a shorted capacitor of wurtzite Al0.67Sc0.33N (0001) between Pt(111) electrodes, 8 cation planes thick, ordered alloy with zigzag chains of the rarer cation, fcc Pt strained to fit the film, abrupt single-domain model, with 2/3 N added for each outermost cation at its top interface, polarized away from the top interface by TASK on r2SCAN+rVV10 geometries (remark: not checked against measurements; an electrode reconstructed) → out-of-plane electric field in the film (negative if it opposes the polarization) -1.2 MV/cm